Computed values

## monoclinic Sr3Ca3HfO8 (#12)
TASK results
mean electron mass: 0.73 electron masses

## Ga7P2Sb5 (Cm), Sn substituting for Ga (site 1 of 7), 1 in 21
SOGGA11 results
calculated gap between filled and empty levels: 0.000 eV

## zinc-blende BP (F-43m), (110) surface, 4.8 Å film
PBEsol results
work function: 5.9 eV

## orthorhombic CdHg3ZnSe5(100) surface (#44), 8.5 Å thick layer
HISS results
ionization potential: 6.2 eV

## tetragonal CaY4Rh5(101) surface (#123), 10.0 Å thick layer
optB88-vdW results
density of states within about 0.2 eV of the Fermi level: 0.577 states/eV per atom

## triclinic HfNiZn11 (#2), neutral C interstitial, 26 atoms/cell
SG4 results
density of states within about 0.4 eV of the Fermi level: 0.283 states/eV per atom

## Mg4ZrAg5 (P4/mmm), (101) surface, 12.4 Å film
HSE12s results
remark: doubtful
density of states within about 0.2 eV of the Fermi level: 0.401 states/eV per atom

## tetragonal Pu4SO3F4 (#121)
r2SCAN results
remark: doubtful
density of states within about 0.4 eV of the Fermi level: 0.830 states/eV per atom
spin polarisation near the Fermi level: 100 %